Formula	Case	Method	Remark	Quadrupole coupling C_Q of ¹⁷O [MHz]
low-density a-InGaZnO4 (ρ = 5.24 g/cm³)	O atom (bonded to 1 In, 1 Ga and 1 Zn; 3.08 Å from the defect) at an O vacancy holding one H (charge -1; as H on metal; the missing O was bonded to 1 Ga and 2 Zn; nearest metals Zn at 1.6 Å, Ga at 1.7 Å, Zn at 2.1 Å, Zn at 2.8 Å and Zn at 3.7 Å)	LAK on r2SCAN geometries	such values missed their lab check; a learned potential made the glass; it may ionize in a larger cell; metals trap two of the electrons, and in HSE06 such forms are almost never as stable as charge +1	3.94